First-principles data

| compound | space group | case | method | remark | electron effective mass [electron masses] |
|---|---|---|---|---|---|
| tetragonal SrPbHfTiO₆ | I4̄, tetragonal | +2% biaxial strain in the (100) plane, other dimensions held | DFT (PBE) | doubtful | 0.84 |
| monoclinic Cd₄SbB₃O₁₀ | Cm, monoclinic | -1% biaxial strain in the (010) plane | DFT (PBE) | - | 0.92 |